First-principles data

compound, symmetry, functional, formation energy from the elements [eV per atom]
NaBaAsO4, "P3m1, No. 156", r²SCAN, -2.3